Calculated properties

| Compound | Space group | Theory | Magnetisation μ_0M [T] | Spin polarisation at the Fermi level [%] |
|---|---|---|---|---|
| Co2Ni | C2/m | r²SCAN | 1.59 | -73 |